Y4TiF16 [#4] by r2SCAN+rVV10 -> density 4.32 g/cm³, energy above competing phases 47 meV/atom, cohesive energy 6.03 eV/atom
Pb3TiO5 [#4] by r2SCAN+rVV10 -> density 8.02 g/cm³, energy above competing phases 47 meV/atom, cohesive energy 5.13 eV/atom
BiMg3O5 [#2] by r2SCAN+rVV10 -> density 5.94 g/cm³, energy above competing phases 47 meV/atom, cohesive energy 4.83 eV/atom
V4MnFe2 [#123] by r2SCAN -> density 6.84 g/cm³, energy above competing phases 41 meV/atom, cohesive energy 4.56 eV/atom, states at Fermi level 0.66 per eV per atom